Computed values

Formula & Space group & Theory & Colour CIELAB (L*) & Colour CIELAB (a*) & Colour CIELAB (b*) & Colour CIELAB (C*) \\
\hline
Au₆ZnGe₂ & C2/m & r2SCAN meta-GGA & 87 & 0.00 & 4 & 4 \\
Ca₂Au₂Hg₃ & Cmmm & r2SCAN meta-GGA & 85 & 0.00 & 2 & 2 \\
YIrSn & P-62m & r2SCAN meta-GGA & 72 & 0.00 & -5 & 5 \\
La₂Ni₆GaSi & C2/m & r2SCAN meta-GGA & 81 & 0.00 & 8 & 8 \\
Sm₂BiO₂ & I4/mmm & r2SCAN meta-GGA & 60 & 42 & 20 & 47 \\
Ca2Ir4Ge3Sb & P-4m2 & r2SCAN meta-GGA & 79 & 0.00 & 10 & 10 \\
HfZr₆Zn₂ & P-1 & r2SCAN meta-GGA & 81 & 2 & 1 & 2 \\
Zr₄AlGeC₂ & P-6m2 & r2SCAN meta-GGA & 73 & 2 & 2 & 3 \\
Hf₃Zn₁₁ & Immm & r2SCAN meta-GGA & 77 & -1 & 7 & 7 \\
Ba₃Sn₅ & Cmcm & r2SCAN meta-GGA & 75 & -1 & -1 & 1 \\
LaRhAuSi₂ & I-4m2 & r2SCAN meta-GGA & 73 & 0.00 & 5 & 5 \\
Pu3Ga & Pm-3m & r2SCAN meta-GGA & 82 & 1 & 1 & 1 \\